First-principles data

Calculations on an O atom (bonded to 2 In and 2 Zn; 3.83 Å from the defect) at interstitial H (charge -1; as a hydroxyl; nearest metals Zn at 2.4 Å, Ga at 2.5 Å, In at 2.6 Å, In at 2.7 Å and In at 2.8 Å) in amorphous indium gallium zinc oxide with an atomic ratio of In:Ga:Zn = 5:1:3 with r2SCAN (remark: such values missed their lab check; a learned potential made the glass; metals trap two of the electrons, and in HSE06 such forms are almost never as stable as charge +1) yield a quadrupole coupling C_Q of ¹⁷O of 1.79 MHz and a field-gradient asymmetry η of 0.78.
With scalar-relativistic r2SCAN, we obtain for an isolated pair of neutral H and Hf atoms (lowest electronic state found, the interaction energy over the bare nuclei's repulsion) (remark: not checked against measurements; lacks spin-orbit coupling, which matters here) a screening function (1 Å apart) of 0.00842, a screening function (1.1 Å apart) of 0.00490, a screening function (1.2 Å apart) of 0.00216, a screening function (1.3 Å apart) of 2.79e-05 and a screening function (1.4 Å apart) of -0.00161.
Calculations on a layer of adsorbed CH$_3$C on silicon-terminated CoSi$_2$ (111) (1.12 nm² cell) with rev-vdW-DF2 (remark: lies above a mixture of thinner and denser layers in rev-vdW-DF2) yield a work function (1.8 per nm²) of 4.20 eV and a mean Bader charge per adsorbate (1.8 per nm²) of -0.80 e.
Calculations on an O atom (bonded to 1 In, 1 Ga and 2 Zn at 1.87 to 2.47 Å) in amorphous In-Ga-Zn oxide (In:Ga:Zn = 1:3:6) (defect-free, quenched sample 1) with r2SCAN (remark: such values missed their lab check; a learned potential made the glass; the sign means little, as η is near 1) yield a quadrupole coupling C_Q of ¹⁷O of 2.99 MHz and a field-gradient asymmetry η of 0.94.